First-principles data

crystal & functional & remark & result \\
\hline
Im-3m Ta(110) on P4/nmm SrTiN2(001) & r²SCAN+rVV10 with HSE06 band edges & this method failed a lab check: a barrier's change between two metals on one substrate & n-SBH -0.08 eV; p-SBH 1.99 eV \\
P63/mmc Zr(0001) on P42/mnm TaO2(100) & r²SCAN+rVV10 & - & work of interfacial separation 2.75 J/m^2; shortest nearest-neighbor distance across the interface 1.99 Å; ΔΦ (Zr relative to TaO$_2$) 0.01 eV \\
Tl(0001)/SrHfO$_3$(001) stack & r²SCAN+rVV10 & this method failed a lab check: a work of adhesion's change between two substrates & work of separation (WoS) 0.62 J/m^2; work of adhesion (capped at twice the metal surface energy) 0.62 J/m^2; Young's contact angle 71 ° \\
TiRe on Si(111) & DFT-r2SCAN & - & interfacial energy 0.28 J/m^2 \\
Bi(01$\bar{1}$2) (R$\bar{3}$m) on a Ga$_2$O$_3$(0001) (R$\bar{3}$c) substrate & r²SCAN+rVV10 with HSE06 band edges & this method failed a lab check: a barrier's change between two metals on one substrate & n-SBH 1.48 eV; p-SBH 3.15 eV \\
Pm-3m NiAl(110) on P63/mcm Zr5Si3(10-10) & r²SCAN+rVV10 & - & work of interfacial separation 3.31 J/m^2; shortest nearest-neighbor distance across the interface 2.63 Å; ΔΦ (NiAl relative to Zr$_5$Si$_3$) 1.25 eV \\
In$_{0.5}$Ga$_{0.5}$As$_{0.3125}$P$_{0.6875}$/ZnSSe (62.5% Se) on Ge(110) & HSE06+SOC & - & E$_v$(In$_{0.5}$Ga$_{0.5}$As$_{0.3125}$P$_{0.6875}$) - E$_v$(ZnS$_{0.375}$Se$_{0.625}$) 0.852 eV; calculated bandgap of In$_{0.5}$Ga$_{0.5}$As$_{0.3125}$P$_{0.6875}$ 1.552 eV; calculated bandgap of ZnS$_{0.375}$Se$_{0.625}$ 2.409 eV \\
YAs/3C-SiC(110) interface & r²SCAN with HSE06 band edges & this method failed its lab check & n-SBH 0.59 eV; p-SBH 1.63 eV \\
Sb$_2$S$_3$(101) (Pnma) covered by NiSi$_2$(110) (Fm$\bar{3}$m) & r²SCAN+rVV10 & - & shortest nearest-neighbor distance across the interface 2.26 Å; interfacial dipole -0.09 eV \\
silver containing dissolved gold at 750 kelvin & DFT-r2SCAN & - & segregation free energy at grain boundaries (ΔF$_{seg}$) -0.083 eV; grain boundary segregation energy for the lowest-energy site -0.073 eV; misfit volume ΔV 0.170 Å^3 \\
LaGa$_2$(10$\bar{1}$2) (P6/mmm) covered by IrO$_2$(110) (P4$_2$/mnm) & r²SCAN+rVV10 & - & work of interfacial separation 3.87 J/m^2; shortest nearest-neighbor distance across the interface 2.06 Å; ΔΦ (IrO$_2$ relative to LaGa$_2$) 3.37 eV \\
AgTaO$_3$/BiScO$_3$ on NdScO$_3$(001) & a dielectric-dependent hybrid+SOC & this method failed a lab check: barrier for electrons & E$_c$(BiScO$_3$) - E$_c$(AgTaO$_3$) 0.378 eV \\